Task: estimate the LAK on r2SCAN geometries result for an O atom (bonded to 2 In, 1 Ga and 1 Zn; 2.97 Å from the defect) at an O vacancy holding two H (charge +2; as one H on metal and a hydroxyl; the missing O was bonded to 2 In and 1 Ga; nearest metals Ga at 1.8 Å, In at 2.3 Å, In at 2.4 Å, Ga at 3.2 Å and In at 3.4 Å) in low-density a-InGaZnO4 (ρ = 5.24 g/cm³) (remark: such values missed their lab check; a learned potential made the glass).
Answer: nuclear quadrupole coupling constant C_Q of ¹⁷O -3.68 MHz